Simulation summary

With r²SCAN, we obtain for NaLa7Ru3Rh4Si5 (space group Imm2) a density of 6.59 g/cm3, a ΔE vs. competing phases of 54 meV atom⁻¹, an E_coh per atom of 5.43 eV/atom and an electronic DOS g(E_F) of 0.67 per eV per atom.
Calculations on Pt2TlSi (space group Pmmn, No. 59) with GGA-PBEsol yield a density of 14.23 g/cm3, a ΔE vs. competing phases of 77 meV atom⁻¹ and an electronic DOS g(E_F) of 0.34 per eV per atom.
Calculations on BaIr2P2 (space group P3_221, No. 154) with r²SCAN yield a density of 9.90 g/cm3, a ΔE vs. competing phases of 25 meV atom⁻¹ and an E_coh per atom of 5.60 eV/atom.
With r²SCAN, we obtain for MgP2 (space group Pna2_1, No. 33) a density of 2.07 g/cm3, a ΔE vs. competing phases of 63 meV atom⁻¹ and an E_coh per atom of 3.31 eV/atom.
With r²SCAN, we obtain for Tm3CuGeS7 (space group P6_3, No. 173) a density of 6.04 g/cm3 and a ΔE vs. competing phases of 13 meV atom⁻¹.
With r²SCAN, we obtain for Cu4NiGa3Te8 (space group P2, No. 3) a density of 6.05 g/cm3, a ΔE vs. competing phases of 134 meV atom⁻¹, an E_coh per atom of 3.10 eV/atom and an electronic DOS g(E_F) of 0.38 per eV per atom.
With r²SCAN, we obtain for Ba2Sc8Ir5Cu3 (space group I4/mmm, No. 139) a density of 7.31 g/cm3, a ΔE vs. competing phases of 83 meV atom⁻¹, an E_coh per atom of 5.31 eV/atom and an electronic DOS g(E_F) of 0.61 per eV per atom.
Calculations on RbK3AcBi3S8 (space group R32, No. 155) (no spin) with r2SCAN+rVV10 yield a density of 4.80 g/cm3 and an E_coh per atom of 3.73 eV/atom.
Calculations on MgAlSbTe (space group Pca2_1, No. 29) with r2SCAN+rVV10 yield a density of 4.00 g/cm3, a ΔE vs. competing phases of 50 meV atom⁻¹ and an E_coh per atom of 3.30 eV/atom.
Calculations on Na2Te (space group Fm-3m) with r2SCAN+rVV10 yield a density of 3.04 g/cm3 and an E_coh per atom of 2.69 eV/atom. Experimentally, it has a density of 2.9 g/cm³ and a cohesive energy of 2.52 eV per atom (heats of formation).
With r²SCAN, we obtain for Zr16Co4As17 (space group P-3m1, No. 164) a density of 6.92 g/cm3, a ΔE vs. competing phases of 52 meV atom⁻¹, an E_coh per atom of 5.40 eV/atom and an electronic DOS g(E_F) of 0.26 per eV per atom.
With r2SCAN+rVV10, we obtain for Na2Y7 (space group P-3m1, No. 164) a density of 3.64 g/cm3, an E_coh per atom of 3.57 eV/atom and an electronic DOS g(E_F) of 0.731 per eV per atom.
With r2SCAN+rVV10, we obtain for BN (space group P6_3/mmc, No. 194) a density of 2.17 g/cm3, a ΔE vs. competing phases of 14 meV atom⁻¹ and an E_coh per atom of 6.94 eV/atom. When it is measured, the density is 2.27 g/cm³ (hexagonal, ceramic, sintered) and the cohesive energy is 6.6 eV per atom (hexagonal).
With r²SCAN, we obtain for HfSiO4 (space group I4_1/amd, No. 141) a density of 6.95 g/cm3, a ΔE vs. competing phases of -40 meV atom⁻¹ and an E_coh per atom of 7.18 eV/atom. In experiments on it, the density is 6.97 g/cm³ (hafnon (zircon type)).
With r2SCAN+rVV10, we obtain for CsYO2 (space group P6_3/mmc, No. 194) a density of 5.79 g/cm3, a ΔE vs. competing phases of -61 meV atom⁻¹ and an E_coh per atom of 5.68 eV/atom.
Calculations on Ba3CaTi4O12 (space group Im-3m, No. 229) with r²SCAN yield a density of 5.59 g/cm3, a ΔE vs. competing phases of 32 meV atom⁻¹ and an E_coh per atom of 6.44 eV/atom.
With r2SCAN+rVV10, we obtain for ZnGa2Ge2Te2S (space group P-3m1) a density of 5.15 g/cm3, a ΔE vs. competing phases of 48 meV atom⁻¹ and an E_coh per atom of 3.40 eV/atom.
With r²SCAN, we obtain for ZrNbGa4 (space group Pmmm, No. 47) a density of 7.61 g/cm3, a ΔE vs. competing phases of 40 meV atom⁻¹, an E_coh per atom of 4.38 eV/atom and an electronic DOS g(E_F) of 0.31 per eV per atom.
Calculations on MgHf2N3 (space group Pnma, No. 62) with r²SCAN yield a density of 10.46 g/cm3, a ΔE vs. competing phases of 5 meV atom⁻¹, an E_coh per atom of 6.57 eV/atom and an electronic DOS g(E_F) of 0.15 per eV per atom.
Calculations on Zn(OH)F (space group Pnma, No. 62) with r2SCAN+rVV10 yield a density of 4.60 g/cm3 and an E_coh per atom of 3.79 eV/atom.
With r2SCAN+rVV10, we obtain for Na3SbO (space group Cmc2_1, No. 36) a density of 3.26 g/cm3 and an E_coh per atom of 2.88 eV/atom.
Calculations on LiAl5Sb4Te2 (space group C2) with r²SCAN yield a density of 4.14 g/cm3, a ΔE vs. competing phases of 38 meV atom⁻¹ and an E_coh per atom of 3.28 eV/atom.
With r²SCAN, we obtain for MgCo8CdB8 (space group Pmmn, No. 59) a density of 7.11 g/cm3, a ΔE vs. competing phases of 38 meV atom⁻¹, an E_coh per atom of 5.24 eV/atom and an electronic DOS g(E_F) of 0.29 per eV per atom.
With r2SCAN+rVV10, we obtain for ZnSe (space group Pbam, No. 55) a density of 5.29 g/cm3, a ΔE vs. competing phases of 20 meV atom⁻¹ and an E_coh per atom of 3.00 eV/atom. In experiments on ZnSe (F-43m), the cohesive energy is 2.58 eV per atom (bulk 3D crystal). In experiments on ZnSe (cubic, F-43m), the density is 5.3 g/cm³.